DFT results

HfTiVSe6, neutral Se vacancy (next to 2 Ti and 1 V) in a sheet, 27-atom cell by r²SCAN (remark: doubtful: the average over energy may be far from the value at the Fermi level itself, and can even change the other way) -> average DOS within approximately ±0.4 eV of the Fermi level 0.243 states/eV per atom
CaZn3Al (I4mm), (100) surface, 10.4 Å film by r²SCAN+D3(BJ) -> work function 3.81 eV
Nb2WTiC4 (R3m, No. 160), neutral Ti antisite on the W site, 32 atoms/cell by HISS -> average DOS within approximately ±0.4 eV of the Fermi level 0.238 states/eV per atom
MgCd2Hg2Te5 (Imm2, No. 44), (010)-oriented surface, 9.2 Å slab by HSE12s -> ionization potential (IP) 5.70 eV